crystal	symmetry	functional	largest site-resolved magnetic moment [Bohr magnetons]	magnetisation μ_0M [T]	min(E_non-FM) − E_FM [meV per magnetic atom]
FeMo3S4	No. 2	r2SCAN	3.28	0.00	-23